DFT results

Compound & Case & Theory & Remark & Result \\
\hline
unsupported 8-cation-layer (110) slab cleaved from ferroelectric o-HfO$_2$ (Pca21) & polar axis c, bare & r2SCAN+rVV10 & not checked against measurements & effective coordination number in cation layer 1 from the surface, averaged over both faces 5.3; effective coordination number in cation layer 2 from the surface, averaged over both faces 6.7; effective coordination number in cation layer 3 from the surface, averaged over both faces 6.9; effective coordination number in cation layer 4 from the surface, averaged over both faces 6.8 \\
vacuum-separated ZrO$_2$ (112) slab containing 8 cation planes and constructed from the tetragonal structure (space group P42/nmc) & indexed on a 3.6 × 3.6 × 5.2 Å cell, at +3% biaxial strain, bare & r2SCAN+rVV10 & not checked against measurements; it may have no barrier to the lower form; only metastable & effective coordination number in cation layer 1 from the surface, averaged over both faces 4.8; effective coordination number in cation layer 2 from the surface, averaged over both faces 5.8; effective coordination number in cation layer 3 from the surface, averaged over both faces 6.6; effective coordination number in cation layer 4 from the surface, averaged over both faces 6.9 \\
unsupported 6-cation-layer (001) slab cleaved from ferroelectric o-Hf$_{0.5}$Zr$_{0.5}$O$_2$ (Pca21) & polar axis c, Hf and Zr in alternate planes, with 2 HF taken up on each face per 26 Å² cell, faces named by its polarization as cut & r2SCAN+rVV10 & not checked against measurements; the film left that phase as it relaxed, and what it became depends on the search & cation layer 1 effective coordination number (layers numbered from the +P face) 6.8; cation layer 2 effective coordination number (layers numbered from the +P face) 6.7; cation layer 3 effective coordination number (layers numbered from the +P face) 6.7; cation layer 4 effective coordination number (layers numbered from the +P face) 6.7; cation layer 5 effective coordination number (layers numbered from the +P face) 6.7; cation layer 6 effective coordination number (layers numbered from the +P face) 6.8 \\